Computed values

Compound; Space group; System; Method; Remark; Result
Cd3Pd; I4/mmm, no. 139; -; BLYP; -; "average DOS within approximately ±0.2 eV of the Fermi level 0.306 states/eV per atom; mean magnitude of the group velocity on the Fermi surface 10.41 10⁵ m/s"
TaCo; Pm-3m, no. 221; lattice fixed to that of VCo; TPSS; -; "average DOS within approximately ±0.2 eV of the Fermi level 0.668 states/eV per atom; mean magnitude of the group velocity on the Fermi surface 4.094 10⁵ m/s; spin polarization P close to the Fermi level 21.29 %; maximum local spin moment 1.369 μB"
BaZnAlSi2; I-4m2; -; vdW-DF3-opt1; -; average DOS within approximately ±0.2 eV of the Fermi level 0.405 states/eV per atom
Zr3ON; R-3, no. 148; -; BLYP; -; average DOS within approximately ±0.2 eV of the Fermi level 0.509 states/eV per atom
IrPtCuAl; F-43m, no. 216; -; PBEsol; -; "average DOS within approximately ±0.2 eV of the Fermi level 0.363 states/eV per atom; mean magnitude of the group velocity on the Fermi surface 6.061 10⁵ m/s; isotropic shear modulus μ (Hill approximation) 82.78 GPa; E_VRH 222.4 GPa; elastic stiffness constant C11 291.7 GPa; elastic stiffness constant C12 209.7 GPa"
Zr2CSi; Pmn21, no. 31; -; HSE06; -; average DOS within approximately ±0.2 eV of the Fermi level 0.220 states/eV per atom
TiPt; P21/m, no. 11; -; LDA; -; "average DOS within approximately ±0.2 eV of the Fermi level 0.887 states/eV per atom; mean magnitude of the group velocity on the Fermi surface 3.484 10⁵ m/s"
monoclinic NiTi; -; -; AM05; -; "average DOS within approximately ±0.2 eV of the Fermi level 0.752 states/eV per atom; mean magnitude of the group velocity on the Fermi surface 1.976 10⁵ m/s"
Rh2CuZn3; Cmmm, no. 65; lattice fixed to that of Rh2AgZn3; HSE06; -; average DOS within approximately ±0.2 eV of the Fermi level 0.130 states/eV per atom
TiFeNiAl; F-43m, no. 216; ε_biax = +1.5% in the (001) plane; LAK; -; "average DOS within approximately ±0.2 eV of the Fermi level 0.339 states/eV per atom; mean magnitude of the group velocity on the Fermi surface 3.754 10⁵ m/s; spin polarization P close to the Fermi level 91.78 %; maximum local spin moment 1.329 μB"
YbPd2Si2; I4/mmm; on the lattice of YbNi2Si2; r2SCAN; doubtful: the average over energy may be far from the value at the Fermi level itself, and can even change the other way; average DOS within approximately ±0.2 eV of the Fermi level 1.035 states/eV per atom
La3YS4; Cmmm, no. 65; -; r2SCAN+SOC; -; average DOS within approximately ±0.2 eV of the Fermi level 0.502 states/eV per atom